Calculated properties

wurtzite Zn0.67Mg0.33O doped with Si (4.17% of cation sites), charge-compensated by cation vacancies (4.17% of cation sites), zero pressure, single Zn28Mg16Si2O48 SQS realization, uniform (no nucleation or domain walls) switching through the layered hexagonal structure | LDA (remark: not checked against measurements) | switching barrier: 36.4 meV per formula unit | energy of the reversed state relative to the start, with the dopants left in place: -4.3 meV per formula unit | spontaneous polarization (half the charge switched along c): 82.5 μC/cm²
polar o-HfO2 co-doped on the cation sublattice with Al (3.12%) and P (3.12%), zero stress, single Hf30AlPO64 SQS, homogeneous polarization switching via Pbcm, O ions crossing the cation planes | LDA (remark: not checked against measurements; a more distorted form of the stress-free polar phase is lower) | switching barrier: 158.8 meV per formula unit | energy of the reversed state relative to the start, with the dopants left in place: -2.7 meV per formula unit | spontaneous polarization (half the charge switched along c): 75.7 μC/cm²
wurtzite GaN with Zn on 16.7% of the cation sites and Hf on 16.7% of the cation sites, (0001) film at -2% biaxial strain, one quasi-random Ga32Zn8Hf8N48 cell, uniform polarization reversal through the layered hexagonal structure | LDA (remark: not checked against measurements) | switching barrier: 473.3 meV per formula unit | energy of the reversed state relative to the start, with the dopants left in place: -3.9 meV per formula unit | spontaneous polarization (half the charge switched along c): 135.6 μC/cm²
polar orthorhombic (space group No. 29) Hf0.5Zr0.5O2 with La on 6.25% of cation sites, compensating V_O on 1.56% and uncompensated V_O on 1.56% of O sites, unstressed, a single quasi-random Hf15Zr15La2O62 supercell, uniform P reversal in which polar and spacer layers trade places | LDA (remark: not checked against measurements) | switching barrier: 56.5 meV per formula unit | energy of the reversed state relative to the start, with the dopants left in place: 37.4 meV per formula unit | spontaneous polarization (half the charge switched along c): 50.2 μC/cm²
ZrO2 (Pca2₁) doped with Ce at 12.5% of the cation sublattice, -2% biaxially strained (111) film, disorder represented by a single Zr28Ce4O64 SQS, concerted polarization flip along the tetragonal pathway | r2SCAN (remark: not checked against measurements) | switching barrier: 21.7 meV per formula unit | energy of the reversed state relative to the start, with the dopants left in place: 9.8 meV per formula unit | spontaneous polarization (half the charge switched along c): 48.7 μC/cm²
polar orthorhombic (Pca21) Hf0.25Zr0.75O2 with Sr on 3.12% of the cation sites and compensating vacancies on 1.56% of the O sites, stress-free, one quasi-random Zr24Hf7SrO63 cell, lowest unconstrained path found for polarization reversal in 32 formula units | HSE06 on r2SCAN+rVV10 geometries (remark: not checked against measurements) | switching barrier: 31.5 meV per formula unit
w-AlN:Y with Y at 33.3% of cation sites, biaxially strained (+1%) (0001) film, single Al32Y16N48 SQS, coherent polarization reversal through the layered hexagonal phase | r2SCAN+rVV10 (remark: not checked against measurements) | switching barrier: 282.2 meV per formula unit | energy of the reversed state relative to the start, with the dopants left in place: 0.8 meV per formula unit
wurtzite-type Al0.75Sc0.25N with magnesium substituted on 8.33% and zirconium on 8.33% of the cation sites, zero pressure, single Al28Sc12Zr4Mg4N48 SQS realization, uniform (no nucleation or domain walls) switching through the layered hexagonal structure | PBEsol (remark: not checked against measurements) | switching barrier: 28.7 meV per formula unit | energy of the reversed state relative to the start, with the dopants left in place: 4.6 meV per formula unit | spontaneous polarization (half the charge switched along c): 100.4 μC/cm²
polar o-phase of Hf0.5Zr0.5O2 (Pca2₁), (011) film with ε_xx = ε_yy = 0% in the film plane, one Hf16Zr16O64 SQS supercell, homogeneous reversal, former spacer layers carrying the polarization afterwards and former polar layers acting as spacers | r2SCAN+rVV10 (remark: not checked against measurements) | switching barrier: 63.6 meV per formula unit | spontaneous polarization (half the charge switched along c): 53.7 μC/cm² | spontaneous polarization (normal to the film): 37.9 μC/cm²
polar orthorhombic Pca21 phase of ZrO2 codoped with nitrogen on 3.12% and hydrogen on 3.12% of the anion sites, lowest unconstrained ferroelectric switching pathway identified for 32 f.u., Zr32O60N2H2 supercell, zero external stress | PBEsol (remark: not checked against measurements; its saddle is one of uniform reversal) | switching barrier: 33.6 meV per formula unit